We ran PBE on InAu (P4/mmm, #123) (+1% uniaxial strain along [001]) and found that its volume per atom is 21.4 Å³/atom. When SnZrO4 (C2, #5) is calculated with PBEsol, the volume per atom is 25.4 Å³/atom. When Ga2Co6Mn3Si (I4/mmm, #139) (+1% biaxial strain in the (001) plane) is calculated with MACE-MPA-0 (machine-learned potential), the volume per atom is 11.7 Å³/atom. We ran PET-OMat-S (machine-learned potential) on Cd3PtSe3Te (P4/mmm, #123) and found that its volume per atom is 23.3 Å³/atom. We ran SevenNet-0 (machine-learned potential) on MoWO6 (P4/mmm, #123) (at 2.5 GPa) and found that its volume per atom is 14.2 Å³/atom. We ran MACE-MPA-0 (machine-learned potential) on VTiO4 (Cm, #8) (+2.4% biaxial strain in the (010) plane) and found that its volume per atom is 12.5 Å³/atom. We ran PET-OMat-S+D3(BJ) (machine-learned potential) on defect chalcopyrite Ga2ZnSe4 (I-4, #82) (+2% biaxial strain in the (001) plane) and found that its volume per atom is 24.2 Å³/atom. We ran PBE+D3 on SnGeO4 (Cmmm, #65) and found that its volume per atom is 11.2 Å³/atom.